Relaxed structures from a DFT study of interstitial O near the interface of amorphous ZrO2 on amorphous Al2O3

They can include metastable forms and reference structures, such as a clean host or a free molecule. Learned potentials proposed many of the starting structures, and made any amorphous part.

A periodic cell (Al104O317Zr80, charge +1, net moment 1 μB), relaxed in HSE06:
501
Lattice="11 11 0 -11 11 0 0 0 23.5601" pbc="T T T"
O 0.714 4.515 0.119
O 0.719 15.513 0.133
Zr 0.004 6.532 0.21
Zr 0.011 17.534 0.211
Zr 1.132 9.48 0.299
Zr 1.113 20.482 0.31
Zr 4.623 13.237 0.441
O -1.396 3.064 0.515
O 3.878 5.362 0.491
O -4.063 7.165 0.525
O 6.95 7.174 0.529
O -8.697 11.149 0.499
O 2.314 11.152 0.501
Zr -6.38 13.245 0.451
O -1.393 14.068 0.535
O 3.869 16.368 0.495
Zr -2.905 12.79 0.795
Zr 8.094 12.785 0.776
O -1.193 8.1 1.026
Zr -3.11 8.846 1.01
Zr 7.911 8.854 1.011
Zr -6.604 10.01 1.036
Zr 4.405 10.009 1.04
O -1.17 19.114 1.028
O 1.312 7.666 1.443
O -2.527 10.91 1.369
O 8.479 10.909 1.357
O -6.703 7.734 1.45
O 4.295 7.73 1.451
O 1.323 18.656 1.454
O 0.853 1.929 1.637
O -3.574 4.94 1.588
O 0.862 12.934 1.642
O -3.574 15.941 1.594
O -4.801 9.766 1.761
O 6.207 9.764 1.758
Zr -5.609 5.739 1.927
Zr 5.39 5.736 1.94
O -6.71 12.027 1.994
O 4.3 12.022 1.994
O 4.987 14.624 2.042
O -0.825 5.698 2.078
O -6.014 14.626 2.06
O -0.814 16.712 2.09
Zr -0.028 3.774 2.168
O 0.546 9.981 2.219
Zr -0.019 14.78 2.183
O 0.546 20.969 2.228
O 6.921 12.612 2.543
O -7.86 9.807 2.632
O 3.14 9.804 2.634
O -4.087 12.612 2.565
Zr -8.999 11.589 2.751
Zr 2.006 11.592 2.752
Zr -0.38 8.228 2.916
Zr -0.372 19.195 2.931
O 1.618 4.302 3.038
O -2.555 8.977 3.078
O 8.451 8.974 3.08
O 1.62 15.3 3.062
Zr 2.958 7.861 3.242
Zr 2.968 18.863 3.243
Zr 7.396 10.777 3.348
Zr -2.67 5.337 3.369
O 3.917 6.077 3.38
O -4.315 6.685 3.357
Zr -3.601 10.772 3.35
Zr -2.662 16.34 3.373
O 3.929 17.08 3.38
O -4.318 17.674 3.373
O -1.495 3.572 3.618
Zr -5.839 13.322 3.626
Zr 5.168 13.328 3.611
O -1.491 14.58 3.629
O 1.171 7.115 3.917
O 1.197 18.089 3.939
O -7.742 12.574 4.11
O 3.257 12.577 4.106
O 6.975 14.943 4.215
O -4.013 14.959 4.236
O -1.574 6.986 4.3
O -2.031 11.694 4.266
O 8.978 11.672 4.265
O -1.564 17.977 4.312
O -4.894 9.638 4.477
O 6.112 9.628 4.474
O -10.05 11.722 4.463
O 0.952 11.732 4.471
Zr 2.715 4.83 4.573
Zr 2.718 15.855 4.591
O -0.06 9.069 4.813
O -6.546 14.849 4.758
O 4.443 14.843 4.75
O -0.038 20.053 4.819
Zr -3.512 7.959 4.862
Zr 7.499 7.959 4.867
Zr 8.325 13.498 5.047
O -7.512 8.393 5.083
O 3.478 8.374 5.089
Zr -2.681 13.514 5.069
O -4.57 12.546 5.208
O 6.442 12.512 5.158
Zr -0.646 10.836 5.546
O 1.731 3.338 5.616
Zr 10.367 10.82 5.551
O 1.744 14.36 5.647
O -3.455 6.017 5.712
Zr 0.111 7.158 5.734
O -2.44 9.523 5.737
O -3.453 17.031 5.748
O 8.58 9.495 5.754
Zr 0.151 18.17 5.77
O 1.7 5.869 6.048
Zr -8.684 12.372 5.973
Zr 2.322 12.394 5.965
Zr -5.106 15.74 6.023
Zr 5.891 15.725 6.006
Zr 4.8 9.441 6.133
Zr -6.202 9.452 6.145
O 1.724 16.874 6.095
O -0.97 1.942 6.289
O -6.843 11.414 6.308
O 4.162 11.403 6.291
O -0.987 12.946 6.295
O -0.76 5.421 6.443
O 4.219 5.886 6.5
O -0.744 16.465 6.502
O 4.236 16.89 6.486
O -4.538 8.31 6.612
O 6.458 8.304 6.61
O -3.216 3.542 6.689
O -3.225 14.567 6.721
O -9.71 10.841 6.772
O 1.302 10.856 6.784
Zr 0.702 4.111 7.19
O 4.949 14.226 7.215
O -6.073 14.255 7.229
Zr 0.737 15.154 7.242
O 1.022 8.057 7.319
O 1.065 19.049 7.365
Zr 5.764 12.348 7.455
Zr -5.237 12.38 7.476
Zr -2.519 5.352 7.571
Zr 2.879 6.883 7.595
Zr -3.145 9.543 7.644
O -1.056 10.442 7.595
O 9.945 10.445 7.606
O 7.785 11.764 7.605
Zr -2.521 16.377 7.605
Zr 7.864 9.517 7.66
O -3.213 11.79 7.654
Zr 2.935 17.872 7.655
O 1.624 2.339 7.9
O -2.088 7.517 7.905
O -7.252 8.731 7.939
O 3.718 8.727 7.913
O -5.163 10.319 7.948
O 1.61 13.346 7.917
O -4.556 5.279 7.995
O 5.835 10.291 7.96
O -4.586 16.312 8.035
O -2.105 18.547 7.955
Zr -1.472 1.575 8.254
Zr -1.461 12.608 8.268
O -0.978 3.715 8.409
Zr 0.752 9.842 8.407
O -0.962 14.747 8.427
Zr 0.751 20.834 8.44
O 1.574 5.419 8.457
O 1.619 16.447 8.511
O 3.98 11.929 8.889
O -6.997 11.995 8.904
Zr -5.92 15.215 9.037
Zr 5.136 15.183 9.04
O 6.167 13.348 9.255
O -4.849 13.439 9.276
O 4.142 17.042 9.441
O 0.037 0.747 9.511
O 4.002 6.14 9.455
Zr -6.674 10.04 9.528
Zr 4.33 9.974 9.515
O 0.015 11.73 9.511
O -2.382 5.559 9.604
O -2.551 9.462 9.622
O -2.385 16.586 9.632
O 8.46 9.522 9.652
O 3.244 14.63 9.747
O 3.204 3.675 9.783
O -8.795 10.409 9.794
O 2.182 10.392 9.832
Zr -8.756 12.76 9.768
Zr 2.294 12.755 9.758
Zr -1.616 7.474 9.936
O 1.953 7.516 9.985
O 0.058 8.678 10.036
Zr -1.586 18.52 9.989
O 0.088 19.689 10.032
O -2.039 2.155 10.127
O -2.019 13.206 10.138
O -5.193 8.522 10.169
O 5.863 8.479 10.152
O 2.326 18.396 10.273
Zr 2.05 5.325 10.418
Zr 2.21 16.335 10.461
O 0.834 3.691 10.619
Zr -1.39 4.036 10.611
Zr -1.363 15.106 10.64
O -5.202 10.981 10.733
O 0.835 14.818 10.668
O 5.733 10.91 10.789
O -0.328 6.048 11.056
Zr 4.703 7.166 11.092
Zr -6.489 7.283 11.08
Zr -5.407 12.911 11.148
Zr 5.648 12.876 11.15
O 5.627 15.023 11.074
O -5.429 15.106 11.109
O -0.416 17.117 11.147
Zr -3.721 9.682 11.231
O 3.635 8.889 11.295
Zr 7.292 9.702 11.258
O -7.321 9.111 11.443
Zr -0.806 11.914 11.447
O -7.319 12.64 11.449
O 3.722 12.66 11.449
Zr -0.79 0.855 11.462
Zr 1.527 9.033 11.528
O -2.588 7.863 11.608
Zr 1.576 19.936 11.552
O 1.288 1.426 11.742
O 1.31 12.497 11.72
O -2.582 18.92 11.658
O 3.061 6.202 12
O -2.769 11.391 11.959
O 8.211 11.406 11.981
O -2.738 4.454 12.152
O -4.829 6.542 12.213
O -2.727 15.447 12.215
O 3.268 16.926 12.193
O -0.797 2.754 12.26
Al -4.461 4.809 12.299
O 6.259 6.515 12.251
O -0.024 10.165 12.268
O -0.794 13.765 12.274
O -0.032 21.108 12.287
Al 0.907 3.184 12.368
Al 0.903 14.227 12.371
Al -4.443 15.763 12.359
Al -0.233 6.279 12.828
Al -8.269 12.203 12.909
Al 2.748 12.285 12.899
Al -0.216 17.309 12.898
O 1.025 7.571 12.983
O -4.538 13.129 12.979
O 6.498 13.154 12.968
O 1.161 18.473 13.018
O 0.819 4.854 13.145
Al -3.457 7.343 13.117
O -4.032 9.092 13.176
O 6.932 9.116 13.211
Al -3.422 18.377 13.172
O 0.681 15.815 13.256
O -8.879 10.465 13.432
O 2.136 10.535 13.373
Al -2.864 12.345 13.539
O 2.199 2.851 13.552
Al 8.152 12.383 13.553
O 2.226 13.935 13.551
O -1.878 6.316 13.672
Al 2.563 6.789 13.702
O -1.89 17.355 13.738
O -6.725 11.597 13.764
O 4.27 11.692 13.804
O 9.866 11.777 13.844
Al 2.761 17.589 13.8
O -1.152 11.771 13.855
O -4.36 4.621 14.069
Al -2.57 4.569 14.144
O -7.426 8.185 14.141
O 3.511 8.307 14.114
Al -10.667 10.672 14.066
Al 0.336 10.71 14.056
O -4.369 15.615 14.133
O 4.247 6.077 14.235
Al -2.56 15.564 14.179
Al -7.392 10.009 14.439
Al 3.59 10.1 14.43
Al -5.345 12.415 14.406
Al 5.648 12.56 14.41
O -2.3 2.85 14.48
O -2.346 13.823 14.489
O 4.405 16.845 14.646
O 3.997 4.753 14.726
O -3.927 11.4 14.705
O 7.045 11.494 14.742
Al 1.696 4.156 14.816
O -4.206 7.337 14.912
O 6.748 7.316 14.917
Al -4.118 9.626 14.856
Al 6.858 9.727 14.867
Al 1.521 15.109 14.857
O 0.88 1.159 15.116
Al -0.705 2.152 15.093
Al 4.889 7.614 15.124
O 0.873 12.219 15.075
Al -0.761 13.132 15.1
O 1.903 5.983 15.227
Al -6.087 7.514 15.176
Al 5.414 15.604 15.326
O 1.97 16.843 15.264
O -0.078 3.877 15.434
O 5.176 9.518 15.437
O -0.149 9.657 15.391
Al -5.48 15.292 15.43
O -0.195 20.632 15.396
O -5.797 9.478 15.451
O -0.169 14.844 15.514
O 5.236 13.791 15.616
O -5.65 13.539 15.732
O 8.225 9.172 15.834
O -2.739 9.157 15.853
O -2.541 5.224 15.962
O -7.828 10.856 15.97
O 3.106 10.873 15.962
O -2.557 16.196 15.997
Al -2.756 7.286 16.076
Al -2.797 18.293 16.071
O 2.398 3.178 16.185
Al -8.793 12.347 16.235
Al 2.178 12.376 16.232
O 2.381 14.21 16.183
O -0.985 7.084 16.374
O -1.025 18.081 16.4
Al 9.329 10.43 16.536
O -1.322 12.222 16.515
O 9.659 12.236 16.485
Al -0.705 5.191 16.589
Al -1.667 10.421 16.56
Al -0.748 16.199 16.638
O 4.331 7.217 16.743
Al 0.082 8.462 16.676
Al 0.046 19.456 16.696
O -6.716 7.298 16.827
Al 2.291 6.268 16.976
Al 2.288 17.264 17
O -5.114 15.821 17.09
O 5.853 15.898 17.067
Al -6.671 10.263 17.24
Al 4.316 10.331 17.209
O 1.651 7.935 17.358
Al 5.529 13.38 17.382
O 1.617 18.926 17.355
Al -3.349 4.71 17.516
Al -5.425 13.263 17.515
O 0.74 5.525 17.559
O -3.632 7.094 17.646
O 5.362 11.687 17.609
O 7.26 13.873 17.556
Al -3.333 15.673 17.562
O 0.718 16.527 17.572
O -3.646 18.106 17.65
Al 8.534 12.68 17.729
O -3.712 13.83 17.664
O -0.625 9.696 17.817
O -2.957 11.003 17.809
O 8.015 11.007 17.767
O -5.601 11.583 17.795
Al -2.408 12.664 17.792
O -0.652 20.706 17.816
Al 5.602 7.556 17.924
O -8.505 12.533 17.945
O 2.454 12.551 17.942
Al 2.527 3.377 17.966
Al -5.388 7.541 17.953
Al 2.509 14.392 17.978
O -1.413 4.394 18.101
O 3.187 5.148 18.064
O 5.483 9.277 18.124
O -1.43 15.381 18.137
O 3.17 16.163 18.098
O -5.509 9.239 18.17
O -8.068 10.065 18.41
O 2.945 10.084 18.405
Al 4.881 4.93 18.627
O -6.601 14.117 18.601
O 4.385 14.141 18.572
Al 4.877 15.942 18.631
Al -4.249 10.33 18.792
Al 6.784 10.302 18.784
Al 2.102 8.67 18.902
Al 2.092 19.654 18.901
O 1.148 3.545 19.13
O 1.127 14.551 19.143
Al 0.14 5.052 19.222
Al 0.13 16.062 19.247
O -1.853 2.042 19.311
O -3.385 5.128 19.272
O -5.706 6.546 19.332
O 5.287 6.552 19.303
O -3.387 16.133 19.3
Al -2.99 7 19.431
Al -0.344 10.364 19.438
O -1.789 13.035 19.37
Al -2.993 17.997 19.428
Al -0.345 21.379 19.427
Al -8.361 11.513 19.458
Al 2.629 11.523 19.454
O -3.399 8.899 19.593
O 7.606 8.896 19.59
O -1.27 6.886 19.675
O -10.186 11.639 19.734
O 0.812 11.63 19.745
O -1.27 17.882 19.673
Al -2.206 3.824 19.762
Al -2.205 14.823 19.8
O 0.66 8.986 19.878
O 0.647 19.99 19.87
O 3.015 7.917 20.184
O 6.652 11.418 20.25
O 3.007 18.916 20.19
O 1.086 6.221 20.254
O -4.327 11.414 20.297
O 1.084 17.229 20.259
Al 0.933 2.316 20.383
Al 0.918 13.31 20.385
O -5.716 15.42 20.435
O 5.288 15.411 20.436
O -8.311 13.006 20.488
O 2.683 13.016 20.476
Al -0.015 7.556 20.648
O -1.585 10.742 20.601
O 9.405 10.763 20.579
Al -7.088 14.218 20.615
Al 3.912 14.221 20.611
Al -0.019 18.562 20.649
O -0.766 4.206 20.735
Al -2.753 12.243 20.707
Al 8.227 12.253 20.675
O -7.296 10.651 20.761
O 3.694 10.655 20.76
O -0.771 15.226 20.765
Al 2.668 6.314 21.042
O -3.234 13.987 20.995
O 7.776 13.999 20.989
Al 2.669 17.315 21.045
Al -5.236 6.064 21.103
Al 5.765 6.064 21.092
O -3.751 7.029 21.122
O -3.755 18.033 21.115
Al -3.796 8.771 21.294
Al 7.206 8.769 21.295
Al 3.941 8.914 21.348
O 2.936 4.542 21.378
Al -7.06 8.91 21.351
Al 5.235 11.299 21.437
O 2.939 15.544 21.379
Al -5.76 11.297 21.452
O -5.992 13.228 21.617
O 5.009 13.219 21.605
O -5.381 9.389 21.675
O 5.622 9.396 21.652
Al -4.657 14.442 21.819
Al 6.345 14.441 21.806
O -6.63 6.939 21.882
O 4.375 6.94 21.875
O 0.417 2.401 22.102
O 0.416 13.402 22.108
Al 9.45 10.618 22.334
O 0.079 8.066 22.359
Al -1.542 10.606 22.355
O 0.077 19.065 22.359
O -4.557 5.057 22.492
O -2.56 12.025 22.489
O 8.408 12.018 22.464
O -4.549 16.062 22.488
Al -0.676 3.85 22.555
O -2.704 9.293 22.586
O 8.306 9.29 22.575
Al -0.672 14.85 22.576
O 2.026 6.406 22.778
O 2.02 17.403 22.777
O -1.613 5.489 22.942
O -7.859 8.892 23.048
O 3.153 8.892 23.045
O -1.611 16.491 22.961
O 0.004 21.924 23.048
O 0.017 10.922 23.055
Al 2.495 4.558 23.15
O 5.073 11.348 23.228
O -5.929 11.358 23.237
Al 2.496 15.558 23.151
Al 1.265 1.55 23.471
O 2.757 2.788 23.46
Al -3.28 5.676 23.52
Al 3.552 7.082 23.506
Al 1.268 12.55 23.475
O -4.454 13.715 23.499
O 6.541 13.712 23.487
O 2.76 13.786 23.454
Al -3.28 16.679 23.528
Al 3.54 18.087 23.511

A periodic cell (Al104O317Zr80), relaxed in HSE06:
501
Lattice="11 11 0 -11 11 0 0 0 23.5601" pbc="T T T"
O 0.706 4.513 0.137
Al 3.285 18.139 0.053
Zr 0.014 6.549 0.213
O 0.706 15.509 0.154
Zr 0.025 17.554 0.161
Zr 1.096 9.476 0.379
Zr 4.612 13.229 0.434
Zr -6.395 13.259 0.443
Zr 1.083 20.46 0.388
O -1.391 3.07 0.51
O 3.826 5.362 0.515
O -3.971 7.2 0.542
O 7.115 7.244 0.508
O 2.289 11.154 0.543
O -1.404 14.085 0.529
O 3.742 16.417 0.533
O -8.726 11.142 0.587
Zr -2.899 12.802 0.811
Zr 8.105 12.801 0.799
O -1.049 8.213 1.05
Zr -3.029 8.871 1.031
Zr 8.049 8.889 1.047
Zr -6.565 9.995 1.02
Zr 4.456 9.983 1.048
O -0.914 19.265 1.063
O 1.647 18.56 1.248
O 4.346 7.715 1.446
O -6.648 7.772 1.405
O -2.477 10.939 1.398
O 8.539 10.941 1.413
O 1.408 7.614 1.456
O -3.584 4.948 1.604
O -3.582 15.976 1.612
O 0.838 1.931 1.682
O -4.74 9.807 1.723
O 6.285 9.76 1.736
O 0.86 12.957 1.665
Zr -5.649 5.781 1.875
Zr 5.348 5.733 1.964
O 4.335 12.03 1.993
O -6.672 12.066 1.996
O 4.979 14.641 2.001
O -0.81 5.776 2.111
O -6.012 14.654 2.055
O -0.775 16.847 2.117
Zr -0.022 3.793 2.181
Zr 0.001 14.818 2.174
O 0.629 9.919 2.327
O 0.73 20.799 2.383
O 3.213 9.817 2.638
O -4.059 12.633 2.594
O 6.954 12.623 2.593
O -7.702 9.858 2.683
Zr -8.947 11.573 2.771
Zr 2.037 11.591 2.756
Zr -0.342 8.104 3.011
O 1.584 4.322 3.099
O 8.485 8.933 3.115
O -2.531 8.962 3.091
O 1.591 15.302 3.125
Zr -0.34 19.03 3.078
Zr 2.984 18.904 3.212
Zr 2.949 7.883 3.256
Zr -2.709 5.33 3.402
O 3.904 6.101 3.394
O -4.335 6.688 3.364
O 6.652 6.675 3.413
Zr -3.584 10.777 3.36
Zr 7.408 10.771 3.357
Zr -2.707 16.338 3.41
O 3.938 17.114 3.353
O -1.526 3.554 3.579
Zr -5.847 13.358 3.626
Zr 5.168 13.387 3.606
O -1.516 14.591 3.573
O 1.28 18.044 3.864
O 1.226 7.081 4.004
O -7.752 12.613 4.102
O 3.292 12.56 4.116
O 6.948 14.919 4.22
O -1.582 6.973 4.348
O 8.99 11.635 4.298
O -1.999 11.703 4.255
O -4.026 14.959 4.255
O -1.604 17.941 4.403
O -4.885 9.61 4.46
O 6.136 9.633 4.505
O -10.025 11.684 4.492
O 0.961 11.749 4.461
Zr 2.667 4.929 4.625
Zr 2.671 15.999 4.622
O -6.575 14.902 4.734
O 4.411 14.912 4.703
Zr -3.496 7.954 4.853
Zr 7.477 7.956 4.909
O -0.066 8.997 4.913
Zr -2.656 13.506 5.037
Zr 8.336 13.473 5.041
O -0.043 19.929 4.967
O -7.515 8.37 5.094
O 3.509 8.44 5.084
O -4.567 12.528 5.191
O 6.428 12.519 5.202
Zr -0.607 10.826 5.536
Zr 10.411 10.784 5.571
O 1.812 3.366 5.663
O -3.434 5.978 5.67
O -2.45 9.572 5.7
O 1.841 14.403 5.68
O 8.604 9.486 5.774
O -3.481 17.013 5.786
Zr -0.005 7.152 5.984
Zr -8.671 12.37 5.982
Zr 2.324 12.403 5.959
Zr -5.161 15.759 6.04
Zr 5.863 15.76 5.971
Zr -6.201 9.425 6.107
Zr -0.111 18.146 6.118
O 1.668 5.903 6.179
Zr 4.788 9.472 6.17
O -6.848 11.382 6.198
O 1.598 16.937 6.166
O -0.963 1.916 6.284
O -0.74 5.206 6.289
O -0.968 12.947 6.294
O -0.784 16.159 6.321
O 4.128 11.433 6.353
O 4.167 16.901 6.449
O 4.208 5.938 6.495
O -4.48 8.3 6.621
O -3.225 3.499 6.687
O 6.494 8.356 6.675
O -3.231 14.466 6.727
O -9.71 10.847 6.812
O 1.279 10.865 6.763
Zr 0.769 4.132 7.228
O -6.122 14.255 7.216
O 4.93 14.293 7.197
Zr 0.756 15.117 7.233
O 1.134 8.097 7.418
Zr -5.266 12.389 7.381
Zr 5.774 12.441 7.441
Zr -2.448 5.277 7.513
O 1.121 19.09 7.476
Zr -3.18 9.682 7.573
Zr 7.819 9.726 7.612
O -1.072 10.476 7.595
O -3.223 11.791 7.615
O 7.815 11.826 7.636
Zr -2.485 16.235 7.563
Zr 2.908 6.901 7.713
O -1.589 7.302 7.673
O 9.949 10.48 7.652
Zr 2.895 17.889 7.669
O -1.543 18.249 7.717
O 1.586 2.325 7.92
O -4.521 5.328 7.941
O -7.212 8.72 7.948
O -5.18 10.336 7.856
O 5.835 10.392 7.946
O 1.608 13.31 7.935
O 3.79 8.749 7.962
O -4.554 16.237 8.026
Zr -1.387 1.614 8.267
Zr -1.472 12.618 8.259
O -0.942 3.734 8.415
Zr 0.743 9.884 8.439
O -0.957 14.725 8.464
O 1.597 16.426 8.541
Zr 0.769 20.861 8.499
O 1.584 5.448 8.552
O -7.068 11.938 8.723
O 4.075 12.05 8.998
Zr 5.183 15.256 9.014
Zr -5.873 15.159 9.077
O -4.831 13.354 9.196
O 6.232 13.446 9.209
O 4.141 17.059 9.437
O 4.129 6.024 9.473
O 8.379 9.229 9.486
O -2.597 9.262 9.486
Zr -6.66 10.032 9.495
Zr 4.337 10.068 9.548
O -0.039 11.745 9.545
O 0.087 0.758 9.569
O -2.353 5.564 9.557
O -2.402 16.568 9.593
Zr -8.657 12.757 9.744
O 3.228 3.622 9.814
O -8.771 10.394 9.84
O 2.204 10.469 9.768
Zr 2.26 12.789 9.81
O 3.305 14.626 9.764
Zr -1.503 7.437 9.882
Zr -1.515 18.42 9.936
O 0.09 8.712 10.027
O -1.975 2.183 10.139
O -2.106 13.191 10.135
O 0.077 19.694 10.081
O -5.189 8.467 10.178
O 5.781 8.522 10.183
O 2.333 7.416 10.26
O 2.324 18.367 10.315
Zr 2.167 5.346 10.485
O -5.05 10.91 10.484
Zr 2.226 16.285 10.47
Zr -1.345 4.066 10.627
Zr -1.394 15.066 10.643
O 0.843 3.771 10.689
O 5.856 10.965 10.73
O 0.899 14.712 10.661
O -0.331 6.089 11.086
Zr -6.491 7.265 11.102
Zr 4.484 7.295 11.086
Zr -5.097 12.792 11.118
Zr 5.551 12.909 11.051
O -5.337 14.941 11.084
O 5.655 15.058 11.056
O -0.386 17.043 11.127
Zr -3.697 9.57 11.183
Zr 7.306 9.619 11.197
O -7.06 12.433 11.292
O -7.296 9.108 11.435
O 3.655 9.144 11.431
Zr -0.746 0.863 11.494
Zr -0.84 11.87 11.482
O 3.659 12.619 11.494
O -2.521 7.83 11.579
Zr 1.558 8.965 11.551
O -2.546 18.848 11.603
Zr 1.601 19.893 11.585
O 1.517 1.52 11.837
O 1.261 12.424 11.776
O 8.31 11.305 11.904
O -2.874 11.408 11.938
O -2.687 4.46 12.148
O 3.255 5.941 12.203
O -4.791 6.547 12.212
O 6.164 6.528 12.205
O -0.816 13.752 12.248
O -2.762 15.454 12.174
O 3.286 16.872 12.197
O -0.729 2.708 12.297
Al -4.415 4.816 12.279
O -0.069 10.116 12.286
Al -4.491 15.791 12.316
O 0.064 21.164 12.298
Al 0.956 3.188 12.389
Al 0.894 14.175 12.385
Al -7.975 11.875 12.714
Al -0.219 6.311 12.852
Al 2.708 12.204 12.945
O 6.468 13.053 12.87
Al -0.214 17.26 12.892
O 1.147 7.487 12.981
O -4.524 13.149 13.032
O 1.161 18.425 13.023
Al -3.408 7.333 13.12
O 6.958 9.086 13.148
Al -3.45 18.331 13.107
O 0.676 4.817 13.248
O -3.974 9.085 13.171
O 0.688 15.771 13.247
O -8.798 10.366 13.418
O 2.099 10.446 13.42
Al 8.122 12.309 13.49
O 2.31 3.289 13.642
O -6.433 11.242 13.55
Al -2.909 12.347 13.586
O 2.208 13.88 13.571
O -1.865 6.324 13.699
O -1.894 17.316 13.7
Al 2.756 6.616 13.802
O 4.228 11.628 13.834
O -1.188 11.754 13.842
Al 2.788 17.522 13.806
O 9.824 11.721 13.862
O -4.335 4.595 14.039
O -7.909 13.16 14.014
O -7.378 8.108 14.119
O 3.598 8.182 14.118
Al -10.613 10.721 14.071
Al 0.304 10.661 14.064
O -4.4 15.611 14.086
Al -2.548 4.554 14.163
Al -2.605 15.559 14.157
O -2.35 2.806 14.423
Al -7.296 9.91 14.414
Al 3.588 10.005 14.445
Al -5.434 12.441 14.384
Al 5.632 12.504 14.359
O -2.331 13.834 14.478
O 4.416 16.795 14.645
O 4.354 5.826 14.698
O 7.03 11.438 14.68
Al -4.141 9.666 14.841
Al 6.856 9.664 14.828
O -3.972 11.444 14.775
Al 1.399 4.305 14.95
O -4.206 7.289 14.898
O 6.778 7.331 14.9
Al 1.529 15.061 14.869
O 0.865 1.296 15.013
Al -0.782 2.131 15.073
O 0.848 12.173 15.088
Al -0.769 13.117 15.107
Al -6.059 7.451 15.193
Al 4.915 7.504 15.188
O 1.892 6.005 15.279
Al -5.638 15.544 15.33
Al 5.438 15.562 15.293
O 1.985 16.797 15.261
O 5.189 9.486 15.446
O -0.208 9.63 15.405
O -0.129 20.673 15.398
O -0.266 3.911 15.506
O -5.785 9.396 15.494
O 5.252 13.776 15.544
O -0.158 14.815 15.522
O -5.782 13.7 15.637
O 8.251 9.178 15.803
O -7.705 10.977 15.822
O -2.789 9.163 15.859
O -2.597 5.226 15.999
O 3.059 10.773 15.972
Al -8.639 12.543 15.956
O -2.566 16.213 15.977
Al -2.823 7.308 16.107
Al -2.784 18.306 16.068
O 2.327 3.399 16.178
Al 2.176 12.31 16.239
O 2.394 14.155 16.183
O -1.053 7.101 16.434
O -1.011 18.084 16.366
Al 9.333 10.433 16.518
O -1.369 12.211 16.505
O 9.641 12.236 16.491
Al -1.71 10.415 16.572
Al -0.754 16.186 16.619
Al -0.804 5.242 16.67
Al 0.039 8.469 16.712
Al 0.059 19.461 16.672
O -6.729 7.255 16.836
O 4.304 7.356 16.852
Al 2.27 6.302 17.034
Al 2.291 17.244 16.998
O 5.819 15.843 17.061
O -5.158 15.881 17.053
Al -6.658 10.335 17.169
Al 4.34 10.307 17.195
Al 5.505 13.406 17.33
O 1.622 18.913 17.331
O 1.605 7.949 17.391
Al -5.48 13.353 17.407
Al -3.401 4.684 17.529
O 5.295 11.732 17.483
O 7.249 13.86 17.538
Al -3.371 15.663 17.507
O 0.716 16.507 17.542
O 0.707 5.535 17.563
O -3.75 13.85 17.567
O -3.706 7.129 17.669
O -5.613 11.665 17.708
Al 8.513 12.669 17.742
O -3.642 18.161 17.654
O -0.658 9.714 17.834
O -2.992 10.993 17.819
O 8.023 10.991 17.789
O -8.448 12.595 17.758
Al -2.477 12.663 17.764
O -0.667 20.69 17.8
O 2.438 12.521 17.949
Al 2.512 3.414 17.957
Al -5.452 7.588 17.995
Al 5.617 7.627 17.981
Al 2.503 14.361 17.978
O 3.171 5.209 18.127
O -1.432 15.374 18.118
O 3.158 16.136 18.098
O -1.43 4.417 18.157
O -5.561 9.296 18.183
O 5.537 9.344 18.193
O -8.096 10.098 18.28
O 2.975 10.068 18.427
Al 4.891 4.989 18.629
O 4.386 14.133 18.593
O -6.597 14.182 18.581
Al 4.864 15.944 18.639
Al -4.27 10.335 18.817
Al 2.101 8.678 18.924
Al 6.881 10.257 18.87
Al 2.111 19.681 18.856
O 1.135 3.542 19.126
O 1.121 14.533 19.14
Al 0.134 5.036 19.236
O -3.405 16.125 19.249
Al 0.127 16.053 19.219
O -1.894 2.076 19.321
O -3.425 5.132 19.269
O 5.317 6.595 19.343
Al -8.343 11.559 19.302
O -1.87 13.048 19.342
O -5.75 6.55 19.355
Al -0.352 10.378 19.449
Al -2.987 17.971 19.432
Al -0.325 21.392 19.391
Al -3.053 7.009 19.454
Al 2.643 11.505 19.463
O -3.462 8.904 19.633
O -10.161 11.668 19.632
O -1.26 17.847 19.648
O -1.333 6.931 19.707
O 7.673 8.868 19.668
Al -2.223 3.856 19.788
O 0.818 11.627 19.767
Al -2.213 14.833 19.779
O 0.662 20.003 19.834
O 0.647 8.994 19.884
O 3.02 18.938 20.142
O 1.06 6.232 20.241
O 3.005 7.915 20.208
O 1.112 17.238 20.17
O -4.358 11.437 20.297
O 6.679 11.423 20.27
Al 0.964 2.302 20.373
O -8.276 13.018 20.378
Al 0.945 13.307 20.397
O -5.707 15.452 20.448
O 2.702 13 20.478
O 5.307 15.417 20.461
Al -0.043 7.566 20.649
O -1.598 10.774 20.599
O 9.454 10.814 20.567
Al -7.07 14.241 20.576
Al 3.936 14.205 20.591
Al 0.003 18.557 20.595
O -7.302 10.653 20.672
Al -2.784 12.266 20.712
Al 8.236 12.288 20.706
O -0.773 4.232 20.751
O 3.711 10.639 20.782
O -0.777 15.228 20.755
Al 2.645 6.311 21.038
O -3.229 14.025 21.021
Al 2.681 17.314 20.997
Al 5.749 6.081 21.133
O 7.796 14.038 21.051
O -3.729 17.987 21.143
Al -5.313 6.083 21.167
O -3.809 7.022 21.152
Al -3.835 8.767 21.341
O 2.951 15.526 21.345
O 2.925 4.536 21.368
Al 7.24 8.719 21.37
Al -7.097 8.914 21.357
Al 3.946 8.899 21.381
Al -5.808 11.312 21.427
Al 5.251 11.286 21.445
O 5.026 13.213 21.607
O -6.003 13.256 21.61
O -5.418 9.403 21.713
O 5.647 9.371 21.668
Al -4.662 14.461 21.841
Al 6.337 14.462 21.836
O 4.359 6.947 21.91
O -6.718 6.955 21.918
O 0.433 2.396 22.088
O 0.416 13.405 22.113
Al 9.495 10.639 22.314
O 0.039 19.054 22.305
O 0.071 8.057 22.36
Al -1.544 10.627 22.351
O -2.58 12.033 22.495
O 8.427 12.017 22.485
O -4.585 16.076 22.548
Al -0.673 3.854 22.556
O -4.619 5.073 22.57
O -2.693 9.302 22.587
O 8.374 9.304 22.59
Al -0.681 14.85 22.568
O 1.927 17.347 22.656
O 2 6.392 22.76
O -1.611 5.496 22.963
O -7.931 8.938 23.026
O -1.601 16.493 22.968
Al 2.477 4.547 23.144
O 3.141 8.894 23.078
O 0.002 10.927 23.089
Al 2.474 15.553 23.114
O 0.018 21.95 23.088
O 5.073 11.335 23.229
O -6.001 11.38 23.209
O 2.75 13.782 23.443
Al 1.23 1.531 23.507
O 2.729 2.775 23.461
Al -3.277 5.679 23.542
Al 3.496 7.087 23.541
Al 1.252 12.55 23.495
O -4.462 13.71 23.51
O 6.544 13.697 23.503
Al -3.269 16.689 23.539
